Compound & Symmetry & Theory & Remark & Result \\
\hline
Na$_3$AuI$_2$ & I4/mmm & DFT-LDA & without LO-TO splitting & highest Γ-point phonon frequency 175 cm-1 \\
LaZrAu$_2$Ge$_2$ & P$\bar{3}$m1 & SevenNet-0 (machine-learned potential) & - & elastic stiffness c44 20.09 GPa; Hill-averaged Poisson ratio 0.423; longitudinal wave velocity of the polycrystalline aggregate 3.479 km/s; shear sound speed (polycrystalline) 1.272 km/s; elastic-constant Debye temperature T$_D$ 154.4 K \\
AuAs$_3$O$_8$ & C2/m & HSE06 hybrid DFT & doubtful & hole effective mass m$_h$* harmonically averaged over directions 5.187 m_e \\
V$_2$O & P$\bar{3}$m1 & HSE06 hybrid DFT & without LO-TO splitting & highest Γ-point phonon frequency 504 cm-1 \\